Within LAK on r2SCAN geometries, an O atom (bonded to 2 In and 2 Zn; 2.92 Å from the defect) at interstitial H (charge -1; as H on metal; nearest metals In at 1.9 Å, In at 2.0 Å, In at 2.2 Å, Zn at 2.9 Å and In at 3.5 Å) in In-Ga-Zn oxide (amorphous, 5:1:6 metal atomic ratio) (remark: such values missed their lab check; a learned potential made the glass; usually not the lowest form at this charge; includes a lasting rearrangement of the glass) is found to have a ¹⁷O C_Q of -1.13 MHz.

Within DFT (r2SCAN), GaAs in F-43m, cubic (relaxed (111)[11-2] shear, constant hydrostatic P = 8 GPa, stress and strain measured from the pressurized state) is found to have an enthalpy per atom relative to the unsheared state at a shear strain of 21% of 88.0 meV per atom, an enthalpy per atom relative to the unsheared state at a shear strain of 24.5% of 113.2 meV per atom, an enthalpy per atom relative to the unsheared state at a shear strain of 28% of 138.9 meV per atom, an enthalpy per atom relative to the unsheared state at a shear strain of 31.5% of 164.7 meV per atom and an enthalpy per atom relative to the unsheared state at a shear strain of 35% of 189.9 meV per atom.

HfCl4 adsorbed on a full inhibitor layer of butylphosphonic acid (bound by BuPO3H2 + OH* → PC4H10O3* + H2O; 5.4 per nm²) on amorphous Al2O3 with 7.2 OH per nm² (1.11 nm² cell, gas at 10 Pa) was studied in transition-state theory on ωB97M-V//r2SCAN+rVV10 (remark: not checked against measurements; one patch of a glass that a learned potential made; the reference layer relaxed to a lower form; the slab has a lower form; with estimated vibrations), where its log₁₀ of the equilibrium fractional surface coverage of the undissociated molecule at 250 °C, reactions excluded equals -9.0.

The reaction O-H* + HfCp(NMe2)3 → O-Hf(C5H5)(NMe2)2* + HNMe2 (HfCp(NMe2)3 = (cyclopentadienyl)tris(dimethylamido)hafnium) at a full inhibitor layer of butyl(dimethylamino)dimethylsilane (bound by SiMe2(nBu)(NMe2) + H* → SiC6H15* + C2H7N; 2.1 per nm²) on amorphous SiO2 with 4.1 OH/nm² (lateral cell area: 1.45 nm²) was studied in HSE06-D3(BJ)//r2SCAN+rVV10 (remark: not checked against measurements; an unconfirmed saddle; one patch of a glass that a learned potential made; the slab has a lower form), where its transition-state energy relative to the separated reactants equals 0.21 eV, its Ea from the adsorbed state equals 1.04 eV and its increase in TS energy caused by the inhibitor, relative to the uninhibited surface, each at its best site equals 1.88 eV.

SrRu2As2 in I4/mmm (r2SCAN structure) was studied in HSE06 + Boltzmann transport with a constant relaxation time (remark: the same calculation in r2SCAN missed its lab check on Hall coefficients for a constant mean free path; the mean Hall coefficient's sign depends on the scattering that is assumed), where its 295 K ordinary Hall coeff. (low field, B along a, − for electrons, + for holes) equals 4.56 ×10⁻¹⁰ m³/C, its weak-field ordinary Hall constant at 295 K for a c-axis field (positive if hole-like) equals -12.8 ×10⁻¹⁰ m³/C and its 295 K ordinary Hall coeff. (low field, avg. over directions, − for electrons, + for holes) equals -1.23 ×10⁻¹⁰ m³/C.

Within PBE0-D3(BJ)/SMD//B3LYP-D4, the aqueous cleavage of the Si-O bond of Si(OH)2F-OSiH3 (a cluster model of SiO2) by water (helped by acetic acid) (3 further explicit waters, etchant at 1 mol/L, associative path) (remark: this method missed its lab check; in ωB97M-V/SMD it lies below a neighboring minimum, so is no barrier from that side) is found to have a TS3 free energy referenced to the free reactants (H transfer, 25 °C) of 48.2 kJ/mol.

Within LAK on r2SCAN geometries, an In atom (bonded to 5 O at 2.05 to 2.15 Å) in In-Ga-Zn oxide (amorphous, 10:1:1 metal atomic ratio) (no defects, quench #4) (remark: such values missed their lab check, which had only other elements; a learned potential made the glass) is found to have a QCC C_Q for In-115 of 195 MHz.

Within DFT (r2SCAN), W_i in amorphous Ni60Nb40 (relaxed from the largest voids, site-averaged) (remark: not checked against measurements; a learned potential made the glass; other atoms move most in some hops) is found to have a solution energy at the transition state of the lowest-barrier hop (bulk W reference) of 2.71 eV.

Within rev-vdW-DF2, the Ru_Ir defect 0.8 Å beneath the Si-terminated (011) surface of IrSi (axis convention b < a < c) is found to have a height of Ru relative to the top atomic plane of the clean surface of -0.99 Å, a deviation of the ruthenium atom from the regular lattice position of 0.16 Å, a Ru–Si NN distance of 2.38 Å, a Ru–Ir NN distance of 2.82 Å, a partial charge on Ru from Bader analysis of -0.61 e and a maximum host-atom displacement Δr_max of 0.07 Å.

Within r2SCAN on r2SCAN+rVV10 geometries, a C atom (in C7H9Ru; bonded to 3 C and Ru) of the adsorbed product of the step O-H* + Ru(EtCp)2 → O-Ru(EtCp)* + EtCpH on hydroxyl-covered monoclinic HfO2(-111) with OH densities of 2.3 nm⁻² (terminal) and 2.3 nm⁻² (bridging) (coverage = 0.76/nm2) (remark: the product may have lower forms) is found to have a Q_Bader of C (ground state) of -0.10 e, a Bader charge of C with the core hole (hole charge included) of -1.14 e and a change in adsorbate Bader electron population from the ground state to the core-hole state (overestimates electron transfer) of 0.29.

Within B2GP-PLYP-D3(BJ)//ωB97X-D3(BJ), gaseous TaHCl4 (name: tetrachlorohydridotantalum) (remark: not checked against measurements) is found to have a vertical ionization energy of 10.67 eV, an adiabatic ionisation potential (AIP) of 9.46 eV, a vertical EA of 1.69 eV, an adiabatic EA of 2.07 eV and a vertical photodetachment energy of the anion of 2.51 eV.

Within DFT (LDA), polar orthorhombic (Pca21) ZrO2 with La on 6.25% of the cation sites and compensating vacancies on 1.56% of the O sites ((111) film at -1% biaxial strain, one quasi-random Zr30La2O63 cell, single domain, axis 1 the long one and 3 along the polarization as counted from fluorite) (remark: not checked against measurements) is found to have a piezoelectric strain coefficient d33,f of a clamped thin film, normal to the film plane of -3.77 pm/V.